Calculated properties

Crystal, Symmetry, System, Method, Result
nickel disilicide, "Fm-3m, cubic", -0.75% isotropic strain within the (110) plane, HISS, "electronic density of states near the Fermi level (within about 0.2 eV) 0.218 states/eV per atom; ⟨vF⟩ 7.684 10⁵ m/s; strain energy Es 0.266 meV atom⁻¹; average in-plane normal stress (+ tensile, − compressive) -1.409 GPa"
Ga2Rh2Ge, "P-3m1, trigonal", -, vdW-DF3-opt2, electronic density of states near the Fermi level (within about 0.2 eV) 0.538 states/eV per atom
RhIrBaO6, "P312, trigonal", uniaxially strained by -0.5% along [0001], LAK, electronic density of states near the Fermi level (within about 0.2 eV) 0.374 states/eV per atom
W4TiSc, "F-43m, cubic", -, r2SCAN, electronic density of states near the Fermi level (within about 0.2 eV) 0.711 states/eV per atom; directionally averaged bare plasma frequency 4.054 eV; ρ × λ (directional average) 15.22 10⁻¹⁶ Ω m²
CuAgCa2As2, "P-6m2, hexagonal", in the Sr2AgCuAs2 lattice, rSCAN, electronic density of states near the Fermi level (within about 0.2 eV) 0.027 states/eV per atom
Y4SnN2S, P-6m2, -, r2SCAN+SOC, electronic density of states near the Fermi level (within about 0.2 eV) 0.302 states/eV per atom
AuNi7, "Fm-3m, cubic", -, SCAN, electronic density of states near the Fermi level (within about 0.2 eV) 0.904 states/eV per atom; spin polarization P close to the Fermi level -67.30 %; largest single-site spin moment (m_max) 0.821 μB
Ag5Pd, "Cmmm, orthorhombic", -, optB88-vdW, electronic density of states near the Fermi level (within about 0.2 eV) 0.255 states/eV per atom